ZrSiO4 [I41/amd], Sn on Si's site by r2SCAN (remark: this charge state isn't settled) => QTAIM charge of the Sn atom with the defect in the +4 charge state 2.50 e, QTAIM charge of the Sn atom with the defect in the +3 charge state 2.52 e, QTAIM charge of the Sn atom with the defect in the 0 charge state 2.50 e, QTAIM charge of the Sn atom with the defect in the -2 charge state 1.47 e
rock-salt lead selenide, Sn_Pb by r²SCAN+rVV10 => QTAIM charge of the Sn atom with the defect in the 0 charge state 0.96 e